crystal & method & remark & adatom adsorption energy, E_ads = E(slab+atom) − E(slab) − E(atom) [eV] \\
\hline
Na_1 on W(110) & RPBE & the same calculation in r2SCAN+rVV10 missed its lab check on metal adatoms & -1.980 \\
a single W adatom on Cu(111) under 3% of biaxial compression & RPBE & the same calculation in r2SCAN+rVV10 missed its lab check on metal adatoms & -2.534 \\
a single Al adatom on Au(100) & DFT-PBEsol & the same calculation in r2SCAN+rVV10 missed its lab check on metal adatoms & -4.581 \\